Calculations on the reaction Si-H* + Si2Cl6 → Si-Cl* + SiH(SiCl3)Cl2 on Si(100)-(2×1) with two H per dimer, one on each dimer atom (at a gas pressure of 10 Pa, in a 1.18 nm² simulation cell) with transition-state theory on HSE06-D3(BJ)//r2SCAN+rVV10 (remark: r2SCAN+rVV10 missed its lab check on sticking probabilities) yield a log10 of the net rate per site in s⁻¹ at 150 °C, ignoring competing reactions of -11.1, a log10 of the net rate per site in s⁻¹ at 250 °C, ignoring competing reactions of -9.1, a log10 of the net rate per site in s⁻¹ at 350 °C, ignoring competing reactions of -7.7 and a log10 of the net rate per site in s⁻¹ at 450 °C, ignoring competing reactions of -6.7.
Calculations on the reaction N-[C3H7Cl2Si]* + HfCl4 → N-HfCl3* + [C3H7Cl2Si]Cl at a full inhibitor layer of trichloro(propyl)silane (bound by Si(nPr)Cl3 + H* → SiC3H7Cl2* + HCl; 2.6 per nm²), less one molecule per cell, on amorphous Si₃N₄ with 4.3×10¹⁴ cm⁻² NH₂ and 4.3×10¹⁴ cm⁻² NH (at a gas pressure of 10 Pa, in a 1.16 nm² simulation cell) with transition-state theory on HSE06-D3(BJ)//r2SCAN+rVV10 (remark: not checked against measurements; an unconfirmed saddle; its edge-sharing tetrahedra may be unusually reactive; one patch of a glass that a learned potential made; the slab has a lower form; with estimated vibrations) yield a log10 of the net rate per site in s⁻¹ at 150 °C, ignoring competing reactions of -10.0, a log10 of the net rate per site in s⁻¹ at 250 °C, ignoring competing reactions of -8.4 and a log10 of the net rate per site in s⁻¹ at 350 °C, ignoring competing reactions of -7.3.
With transition-state theory on ωB97M-V//r2SCAN+rVV10, we obtain for the reaction O-H* + MoOCl4 → O-MoOCl3* + HCl at a full inhibitor layer of ethanol (bound by EtOH + OH* → C2H5O* + H2O; 3.4 per nm²), less one molecule per cell, on amorphous SiO₂ with 4.1×10¹⁴ OH/cm² (at a gas pressure of 10 Pa, in a 1.45 nm² simulation cell) (remark: not checked against measurements; an unconfirmed saddle; one patch of a glass that a learned potential made; the separated products may be too high; the slab has a lower form; with estimated vibrations) a log10 of the net rate per site in s⁻¹ at 250 °C, ignoring competing reactions of -0.4, a log10 of the net rate per site in s⁻¹ at 400 °C, ignoring competing reactions of -0.6 and a log10 of the net rate per site in s⁻¹ at 550 °C, ignoring competing reactions of -0.6.
With transition-state theory on ωB97M-V//r2SCAN+rVV10, we obtain for the reaction O-H* + HfCp2Cl2 → O-Hf(C5H5)Cl2* + CpH (with further changes of bonds; HfCp2Cl2 = dichlorobis(cyclopentadienyl)hafnium) on amorphous TiO₂ with 4.1×10¹⁴ OH/cm² (at a gas pressure of 10 Pa, in a 1.46 nm² simulation cell) (remark: r2SCAN+rVV10 missed its lab check on sticking probabilities; one patch of a glass that a learned potential made; other bonds change too; with estimated vibrations) a log10 of the net rate per site in s⁻¹ at 150 °C, ignoring competing reactions of 1.3, a log10 of the net rate per site in s⁻¹ at 250 °C, ignoring competing reactions of 2.0, a log10 of the net rate per site in s⁻¹ at 350 °C, ignoring competing reactions of 1.3 and a log10 of the net rate per site in s⁻¹ at 450 °C, ignoring competing reactions of 0.8.